{"formula": "W2Mo2S5Se3", "sg": "P3m1", "case": "Sb substituting for S (site 4 of 5), 1 in 15", "xc": "SevenNet-l3i5+D3(BJ) (machine-learned potential)", "energy of substitution [eV]": 2.2}
{"formula": "Pt2PdNiSi4", "sg": "Pm", "case": "Fe substituting for Ni, 1 in 4", "xc": "RPBE", "remark": "doubtful: it includes the strain energy of another functional's geometry", "energy of substitution [eV]": 0.1}
{"formula": "Bi2Sb4Te9", "sg": "P-1", "case": "Se substituting for Te (site 3 of 5), 1 in 18", "xc": "PBE+D3(BJ)", "energy of substitution [eV]": -0.2}
{"formula": "Ni", "sg": "#225", "case": "Mn on a lattice site, sublattice concentration 1/27", "xc": "PET-OMat-S (machine-learned potential)", "energy of substitution [eV]": -0.4}
{"formula": "Mo-Pt-Al compound Mo6PtAl", "sg": "#200", "case": "Cu-for-Pt substitution, sublattice concentration 1/4", "xc": "DFT (PBEsol)", "energy of substitution [eV]": 1.4}
{"formula": "SiC", "sg": "#156", "case": "Bi-for-Si substitution (site 3 of 5), sublattice concentration 1/20", "xc": "DFT (PBEsol)", "remark": "doubtful: it includes the strain energy of another functional's geometry", "energy of substitution [eV]": 6.3}
{"formula": "rock-salt AgCl", "sg": "Fm-3m", "case": "Li substituting for Ag, 1 in 16", "xc": "PET-OMat-S (machine-learned potential)", "energy of substitution [eV]": -2.6}
{"formula": "alpha-SnO", "sg": "P4/nmm", "case": "Al substituting for Sn, 1 in 16", "xc": "DFT-LDA", "remark": "doubtful: it includes the strain energy of another functional's geometry", "energy of substitution [eV]": -1.6}
{"formula": "Sr2NiWO6", "sg": "I4/m", "case": "F substituting for O (6-fold site), 1 in 18", "xc": "DFT (PBEsol)", "remark": "doubtful", "energy of substitution [eV]": -0.2}
{"formula": "cubic Li3Bi", "case": "Ca-for-Li substitution (next to 4 Bi and 4 Li), sublattice concentration 1/24", "xc": "DFT-LDA", "remark": "doubtful: it includes the strain energy of another functional's geometry", "energy of substitution [eV]": 0.8}
{"formula": "lutetium scandium nitride LuSc2N3", "sg": "#12", "case": "Ba-for-Lu substitution, sublattice concentration 1/5", "xc": "SCAN", "remark": "doubtful: it includes the strain energy of another functional's geometry", "energy of substitution [eV]": 7.3}
{"formula": "cobalt nickel silicide CoNiSi2", "sg": "#47", "case": "Al-for-Co substitution, biaxial ε_∥ = -3.6% on (100), doping level 1/8", "xc": "PET-OMat-S (machine-learned potential)", "energy of substitution [eV]": 2.3}
{"formula": "ZrMoSe2Te2", "sg": "#156", "case": "Bi-for-Se substitution (next to 3 Zr), sublattice concentration 1/8", "xc": "MACE-MPA-0 (machine-learned potential)", "remark": "doubtful: it includes the strain energy of another functional's geometry", "energy of substitution [eV]": 2.1}
{"formula": "MgGeN2", "sg": "#166", "case": "C-for-N substitution, sublattice concentration 1/14", "xc": "DFT-LDA", "remark": "doubtful: it includes the strain energy of another functional's geometry", "energy of substitution [eV]": 4.6}
{"formula": "ordered AlAs0.5Sb0.5", "sg": "#115", "case": "Ge-for-As substitution, sublattice concentration 1/8", "xc": "PBE+D3", "remark": "doubtful: it includes the strain energy of another functional's geometry", "energy of substitution [eV]": 1.4}
{"formula": "SrSi2", "sg": "P4132", "case": "As substituting for Si, 1 in 16", "xc": "PBE+D3", "remark": "doubtful: it includes the strain energy of another functional's geometry", "energy of substitution [eV]": -0.3}
{"formula": "indium gallium zinc oxide InGaZnO4", "sg": "#160", "case": "Cd-for-Ga substitution, sublattice concentration 1/4", "xc": "MACE-MPA-0 (machine-learned potential)", "energy of substitution [eV]": 3.1}
{"formula": "Ta-Mo-Co compound TaMoCo6", "sg": "#123", "case": "Nb-for-Mo substitution, sublattice concentration 1/4", "xc": "PET-OMat-S (machine-learned potential)", "energy of substitution [eV]": -0.5}
{"formula": "cesium silver bromide CsAgBr2", "sg": "#11", "case": "Te-for-Br substitution (4-fold site), sublattice concentration 1/16", "xc": "DFT (PBEsol)", "energy of substitution [eV]": 1.7}
{"formula": "BiSbSeTe2", "sg": "P1", "case": "Pb substituting for Bi (next to 1 Se and 5 Te), 1 in 6", "xc": "DFT-LDA", "remark": "doubtful: it includes the strain energy of another functional's geometry", "energy of substitution [eV]": 0.0}
{"formula": "copper oxide Cu2O", "sg": "#224", "case": "N-for-O substitution, sublattice concentration 1/8", "xc": "SevenNet-l3i5 (machine-learned potential)", "energy of substitution [eV]": 2.8}
{"formula": "Zr-Hg compound ZrHg3", "sg": "#221", "case": "Zn-for-Zr substitution, sublattice concentration 1/8", "xc": "PET-OMat-S (machine-learned potential)", "energy of substitution [eV]": 1.2}
{"formula": "Ge2SbGaTe4Se", "sg": "P3m1", "case": "Sn substituting for Sb, 1 in 4", "xc": "rVV10", "remark": "doubtful", "energy of substitution [eV]": -0.2}
{"formula": "AgSbO3", "sg": "Fd-3m", "case": "Sn substituting for Sb, 1 in 8", "xc": "DFT (PBEsol)", "energy of substitution [eV]": 0.7}